With r²SCAN+rVV10, we obtain for the reaction Ga(CH3)2* → GaCH3* + CH3* (decomposition of an adsorbed fragment; the group's CH3 moves to a surface Si atom that is three or more bonds from its site, and its Ga atom bonds to a surface Si atom that is two bonds from its site) at the two atoms of one dimer (Si-Ga(CH3)2 and Si-CH3) on otherwise clean Si(001)-2×1 (2.36 nm² cell) (remark: the reference surface relaxed to a lower form) a lower bound on the transition state's imaginary frequency of 179 cm-1. Calculations on the reaction O-BF2* + H2O → O-BF(OH)* + HF (co-reactant's ligand exchange; following O-H* + BF3 → O-BF2* + HF; the grafted B is bonded to one O of the surface) on α-cristobalite SiO2(101) with 4.9 single silanols per nm² (1.63 nm² cell) with r²SCAN+rVV10 yield a lower bound on the transition state's imaginary frequency of 308 cm-1. Calculations on the reaction O-Zr(C5H5)(NMe2)2* + H2O → O-Zr(C5H5)(NMe2)(OH)* + HNMe2 (co-reactant's ligand exchange; following O-H* + ZrCp(NMe2)3 → O-Zr(C5H5)(NMe2)2* + HNMe2; the grafted Zr is bonded to two O and one OH of the surface) on hydroxylated monoclinic ZrO2(001), with 7.5 bridging OH per nm² (1.07 nm² cell) with r²SCAN+rVV10 (remark: so low a frequency is only rough) yield a lower bound on the transition state's imaginary frequency of 144 cm-1. Calculations on the etch step *Ga + *OH + HF(g) + HF(g) → *Ga-F + HF(g) + H2O(g) (HF turning OH into H2O, with a second HF as the proton's relay) on hydroxylated β-Ga2O3(010), with 5.8 terminal OH and 5.8 bridging OH per nm² (1.37 nm² cell) with r²SCAN+rVV10 (remark: the saddle covers only a later part of the step; so low a frequency is only rough) yield a lower bound on the transition state's imaginary frequency of 37 cm-1. Calculations on the reaction N-GaMe2* + NH3 + NH3 → N-GaMe(NH2)* + CH4 + NH3 (co-reactant's ligand exchange; following N-H* + GaMe3 → N-GaMe2* + CH4; the grafted Ga is bonded to one N and one NH2 of the surface) on GaN(10-10) surface with one NH2 bonded to each topmost Ga atom and one H to each topmost N atom (0.99 nm² surface cell) with r²SCAN+rVV10 yield a lower bound on the transition state's imaginary frequency of 1171 cm-1. With r²SCAN+rVV10, we obtain for the reaction O-H* + WCl6 → O-WCl5* + HCl (first ligand exchange) on hydroxylated α-Al2O3 (0001) with a bridging OH density of 15.3 nm⁻² (1.37 nm² surface cell) (remark: the saddle covers only a later part of the step; so low a frequency is only rough) a lower bound on the transition state's imaginary frequency of 98 cm-1. Calculations on the etch step *OH + *OH → *O + H2O(g) (H2O forming from OH and a neighbouring OH; once the site has reacted with 2 HCl) on bare TiO2-terminated tetragonal SrTiO3(001) (surface unit cell of 1.21 nm²) with r²SCAN+rVV10 yield a lower bound on the transition state's imaginary frequency of 487 cm-1. With r²SCAN+rVV10, we obtain for the etch step (*N)SiCl3 + Cl2(g) → *NCl + SiCl4(g) (Cl2 breaking the last Si-N back bond; once the site has reacted with 2 HCl) on β-Si3N4(0001) with 6.0 × 10¹⁴ Cl/cm² and 6.0 × 10¹⁴ NH/cm² (1.50 nm² supercell) (remark: includes the strain of a crowded layer; so low a frequency is only rough) a lower bound on the transition state's imaginary frequency of 179 cm-1.